First-principles data

Within r²SCAN+rVV10, an As atom (bonded to 3 H, and to Hf of the surface) of intact adsorbed AsH3 on F-terminated monoclinic HfO₂(001) (7.6 bridging F/nm²) (coverage 0.95 per nm²) (remark: one of several forms of this termination; the surface is metastable, as it has a lower form) is found to have an As–H bond length of 1.50 Å, a bond length between adsorbate As and surface Hf of 2.94 Å and a z − z(top heavy atom of the adsorbate-free surface) of 1.6 Å.